At the r2SCAN, for the best-conducting or the mean polarisation level, BaPd2P2 (I4/mmm) (remark: above a zero of ε1 at 1.80 eV that is too damped to count) shows a lowest plasmon energy for the most conductive or the average polarisation of 12.32 eV.
At the r2SCAN, for the best-conducting or the mean polarisation level, YN6 (P6_3/m) (remark: above a zero of ε1 at 0.39 eV that is too damped to count) shows a lowest plasmon energy for the most conductive or the average polarisation of 1.67 eV.
According to r2SCAN, for the best-conducting or the mean polarisation, CaTl2Sn (P4/mmm) has a lowest plasmon energy for the most conductive or the average polarisation of 11.21 eV.
According to r2SCAN, for the best-conducting or the mean polarisation, Zr3CuAl5 (P-3m1) (remark: above a zero of ε1 at 0.66 eV that is too damped to count) has a lowest plasmon energy for the most conductive or the average polarisation of 16.74 eV.
According to r2SCAN+rVV10, for the best-conducting or the mean polarisation, rock-salt HgTe has a lowest plasmon energy for the most conductive or the average polarisation of 1.37 eV.
According to r2SCAN, for the best-conducting or the mean polarisation, BaIn2Ga2 (I4/mmm) (wavelength: 633, thickness: 10) has a lowest plasmon energy for the most conductive or the average polarisation of 11.37 eV.
At the r2SCAN, for the best-conducting or the mean polarisation level, MgPdAl2 (Cmcm) shows a lowest plasmon energy for the most conductive or the average polarisation of 16.07 eV.
At the r2SCAN+rVV10, for the best-conducting or the mean polarisation level, YCCl (P2_1/c) shows a lowest plasmon energy for the most conductive or the average polarisation of 1.95 eV.
According to r2SCAN+rVV10, for the best-conducting or the mean polarisation, CoTeSeCl (C2/m) has a lowest plasmon energy for the most conductive or the average polarisation of 21.66 eV.
According to PBEsol, for the best-conducting or the mean polarisation, Mg4Al3Ge4 (C2/m) (wavelength: 300, thickness: 10) has a lowest plasmon energy for the most conductive or the average polarisation of 14.93 eV.
According to r2SCAN+rVV10, for the best-conducting or the mean polarisation, BaSb3 (C2/m) (remark: above a zero of ε1 at 0.47 eV that is too damped to count) has a lowest plasmon energy for the most conductive or the average polarisation of 12.28 eV.
According to PBEsol, for the best-conducting or the mean polarisation, MgCu2Al (Fm-3m) (wavelength: 250, thickness: 10) (remark: above a zero of ε1 at 1.47 eV that is too damped to count) has a lowest plasmon energy for the most conductive or the average polarisation of 14.41 eV.
At the r2SCAN+rVV10, for the best-conducting or the mean polarisation level, Sc2PbTe (P-6m2) (wavelength: 633, thickness: 10) shows a lowest plasmon energy for the most conductive or the average polarisation of 15.08 eV.
At the PBEsol, for the best-conducting or the mean polarisation level, CaSn (Cmmm) (wavelength: 555, thickness: 10) shows a lowest plasmon energy for the most conductive or the average polarisation of 12.05 eV.
At the r2SCAN, for the best-conducting or the mean polarisation level, BaNi2Si2 (I4/mmm) (remark: above a zero of ε1 at 1.24 eV that is too damped to count) shows a lowest plasmon energy for the most conductive or the average polarisation of 12.16 eV.
According to r2SCAN+rVV10, for the best-conducting or the mean polarisation, LuYC2Br2 (Cm) has a lowest plasmon energy for the most conductive or the average polarisation of 2.56 eV.